DFT results

H_i in a melt-quenched a-InGaZnO4 model, dT/dt = -3 K/ps during the quench (simulation cell of 168 atoms, sample ID 2) was studied in HISS (remark: a learned potential made the glass; the activation energy is too high, to judge by measurements; the highest saddle's energy is only estimated), where its effective long-range hopping barrier with the deepest site as energy zero, charge +1 equals 1.48 eV.